DFT results

otherwise clean Ge(001)-2×1, reaction C(CH3)3* → H* + CH2C(CH3)2(g) (β-hydride elimination; the group's β H atom goes to a surface Ge atom that is two bonds from its site) at the two atoms of one dimer (Ge-C(CH3)3 and Ge-H), 2.56 nm² cell / transition-state theory on RPBE//r²SCAN+rVV10 (remark: not checked against measurements) / decadic logarithm of the kinetic constant for passing over the barrier, k in s⁻¹, at 300 °C: -2.0 / decadic logarithm of the kinetic constant for passing over the barrier, k in s⁻¹, at 400 °C: 0.3 / decadic logarithm of the kinetic constant for passing over the barrier, k in s⁻¹, at 500 °C: 2.0
beta-Si3N4 (0001) surface, 6.0 NH2/nm² + 6.0 NH/nm², reaction N-H* + AlCl3 → N-AlCl2* + HCl (first ligand exchange), 1.50 nm² surface cell / transition-state theory on ωB97M-V//r²SCAN+rVV10 with a CCSD(T) cluster correction (remark: r2SCAN+rVV10 missed its lab check on barriers; the products lie above the transition state; the saddle may be that of another motion) / common logarithm of the rate constant in s⁻¹ for the adsorbed reactant to cross the barrier at 100 °C: -4.6 / common logarithm of the rate constant in s⁻¹ for the adsorbed reactant to cross the barrier at 200 °C: -0.9 / common logarithm of the rate constant in s⁻¹ for the adsorbed reactant to cross the barrier at 300 °C: 1.6 / common logarithm of the rate constant in s⁻¹ for the adsorbed reactant to cross the barrier at 400 °C: 3.3
H-covered Si(001)-2×1, reaction Si2Cl6(g) + H* → SiCl3* + SiHCl3(g) (exchange with a surface group; the two bonds swap partners) at a surface Ge atom next to Si, 2.36 nm² cell / transition-state theory on r²SCAN+rVV10 (remark: not checked against measurements; a lower path may exist) / lg(k/s⁻¹) for passage over the barrier from the adsorbed state at 800 °C: 2.5 / lg(k/s⁻¹) for passage over the barrier from the adsorbed state at 1000 °C: 4.2
Si(100)-(2×1)-H with singly H-terminated dimer atoms, reaction Si-H* + Ti(NMe2)4 → Si-Ti(NMe2)3* + HNMe2 (ligand exchange on a hydrogen-ended surface), 1.18 nm² surface cell / transition-state theory on ωB97M-V//r²SCAN+rVV10 (remark: not checked against measurements; a lower path may exist) / common logarithm of the rate constant in s⁻¹ for the adsorbed reactant to cross the barrier at 100 °C: 1.7 / common logarithm of the rate constant in s⁻¹ for the adsorbed reactant to cross the barrier at 200 °C: 4.0 / common logarithm of the rate constant in s⁻¹ for the adsorbed reactant to cross the barrier at 300 °C: 5.6 / common logarithm of the rate constant in s⁻¹ for the adsorbed reactant to cross the barrier at 400 °C: 6.7
amorphous SiO2 with 4.1 OH per nm², reaction O-H* + O-SiH2I* → (O)2SiH2* + HI (later ligand exchange; following O-H* + SiH2I2 → O-SiH2I* + HI; the grafted Si is bonded to one O of the surface), 1.45 nm² cell / transition-state theory on r²SCAN+rVV10 (remark: this method missed its lab check on barriers; one patch of a glass that a learned potential made) / decadic logarithm of the kinetic constant for passing over the barrier, k in s⁻¹, at 100 °C: 1.7 / decadic logarithm of the kinetic constant for passing over the barrier, k in s⁻¹, at 200 °C: 3.6 / decadic logarithm of the kinetic constant for passing over the barrier, k in s⁻¹, at 300 °C: 4.9 / decadic logarithm of the kinetic constant for passing over the barrier, k in s⁻¹, at 400 °C: 5.8
Si(001)-(2×1):H, reaction H* + H* → H2(g) (recombinative desorption) at neighbouring atoms of two dimers in one row (Si-H and C-H), 2.36 nm² surface cell / transition-state theory on RPBE//r²SCAN+rVV10 (remark: r2SCAN+rVV10 missed its lab check on barriers) / decadic logarithm of the kinetic constant for passing over the barrier, k in s⁻¹, at 400 °C: -7.6 / decadic logarithm of the kinetic constant for passing over the barrier, k in s⁻¹, at 600 °C: -2.7 / decadic logarithm of the kinetic constant for passing over the barrier, k in s⁻¹, at 800 °C: 0.3 / decadic logarithm of the kinetic constant for passing over the barrier, k in s⁻¹, at 1000 °C: 2.5